Crystal  Symmetry  Case  Functional  Remark  Result
cobalt disilicide (CoSi2)  Fm-3m  CaF2-type lattice under a superposed triaxial tension of 2 GPa, sheared in the (001) plane in the [110] direction, other stresses relaxed, referenced to the hydrostatic state  RPBE  not checked against measurements; in r2SCAN an instability sets in before the peak  theoretical shear strength at the first true-stress peak 21.9 GPa; shear strain (engineering) at peak stress 35 %
CdS  P63mc  wurtzite structure, in shear on (10-10) along [-12-10], other stresses relaxed  RPBE  the same calculation in r2SCAN missed its lab check  theoretical shear strength at the first true-stress peak 3.11 GPa
rhodium (Rh)  Fm-3m  under (001)[110] shear, all other stress components relaxed  RPBE  the same calculation in r2SCAN missed its lab check; in r2SCAN an instability sets in before the peak  theoretical shear strength at the first true-stress peak 20.8 GPa
diplatinum silicide (Pt2Si)  I4/mmm  under (011)[11-1] shear, all other stress components relaxed  DFT-PBEsol  the same calculation in r2SCAN missed its lab check; the crystal gives way abruptly  theoretical shear strength at the first true-stress peak 3.35 GPa
palladium silicide (Pd2Si)  P-62m  Fe2P-type, (01-10)[0001] shear, other stress components relaxed  DFT-PBEsol  the same calculation in r2SCAN missed its lab check; in r2SCAN an instability sets in before the peak  theoretical shear strength at the first true-stress peak 13.5 GPa
zirconium disilicide (ZrSi2)  Cmcm  C49 phase (c < a < b setting), (100)[001] shear, remaining stress components relaxed to zero  DFT-PBEsol  the same calculation in r2SCAN missed its lab check; in r2SCAN an instability sets in before the peak  theoretical shear strength at the first true-stress peak 19.5 GPa
indium nitride (InN)  P63mc  hexagonal wurtzite, shear plane (0001), shear direction [1-100], cell otherwise free to deform  HSE06 on r2SCAN geometries  the same calculation in r2SCAN missed its lab check  ideal shear strength (estimated at the r2SCAN peak strain) 11.6 GPa
AuSn  P63/mmc  NiAs-type, (0001)[1-100] shear, other stress components relaxed  RPBE  the same calculation in r2SCAN missed its lab check  theoretical shear strength at the first true-stress peak 2.11 GPa
GaAs  F-43m  ordered alloy with Mn on 1 of 8 Ga sites, neutral Ga7MnAs8 cell of symmetry F-43m, in shear on (111) along [11-2], other stresses relaxed  DFT-PBEsol  not checked against measurements; earlier instabilities weren't tested  theoretical shear strength at the first true-stress peak 4.14 GPa; shear strain (engineering) at peak stress 28 %; change in ideal shear strength relative to the pure host -17.9 %
vanadium trialuminide (VAl3)  I4/mmm  D0₂₂-type, [100] shear on (010), only the resolved shear stress nonzero  RPBE  the same calculation in r2SCAN missed its lab check  theoretical shear strength at the first true-stress peak 20.9 GPa
CuZn  Pm-3m  in shear on (110) along [1-11], other stresses relaxed  RPBE  the same calculation in r2SCAN missed its lab check; so low a stress is rough, and there may be a later peak  theoretical shear strength at the first true-stress peak 0.41 GPa
gallium oxide (Ga2O3)  R-3c  corundum-type, under pure shear stress along [1-100] on (0001)  RPBE  the same calculation in r2SCAN missed its lab check  theoretical shear strength at the first true-stress peak 5.89 GPa